First-principles data

Task: estimate the r2SCAN+rVV10 result for a surface Ir atom (bonded to 9 Ir, and to O of the adsorbate; 1.2 Å below the adsorbate-free surface's top heavy atom; one of 2 alike) beside intact adsorbed hexafluoroacetylacetone (enol) on (2×2)-O_fcc/Ir(111) at θ_O = 0.25 (adsorption density 0.98 nm⁻²) (remark: a bond of the surface opens).
Answer: shortest bond length Ir-Ir 2.68 Å, longest bond length Ir-Ir 2.76 Å and bond length Ir-O (to the adsorbate) 2.14 Å